First-principles data

When W on Si's site near the interface of SiO2 on Si(001) (model 3) (1.4 Å from interface 2 in a-SiO2, coordinated by 4 O) is calculated with TASK (remark: one site in one model; one charge is only metastable; includes a wider rearrangement of the stack; the same calculation in HSE06 missed its lab check), the transition level above valence band of Si (0/-1) is 1.37 eV.

When interstitial H near the interface of HfO2/SiO2 on Si(001) (2.8 Å into the amorphous SiO2 from interface 3, the second interface of SiO2 with HfO2, bonded to 1 O at charge +1, bonded to 1 Si at charge -1) is calculated with HSE06 (remark: one site in one model; its depth differs with its charge; this method missed its lab check), the transition level above valence band of Si (+1/-1) is 0.83 eV, the transition level below conduction band of Si (+1/-1) is 0.30 eV, the transition level above valence band of amorphous HfO2 (+1/-1) is 4.05 eV, the transition level below conduction band of amorphous HfO2 (+1/-1) is 1.51 eV, the transition level above valence band of amorphous SiO2 (+1/-1) is 4.65 eV and the transition level below conduction band of amorphous SiO2 (+1/-1) is 2.83 eV.

We ran TASK on interstitial Si near the interface of Si4O5N2 on Si(001) (1.6 Å into the Si from interface 1, bonded to 5 Si at charge +2, bonded to 4 Si at charge -1) (remark: one site in one model; one charge is only metastable; the defect moves or rebonds away from this site; the same calculation in HSE06 missed its lab check) and found that its transition level above valence band of Si (0/-1) is 1.30 eV.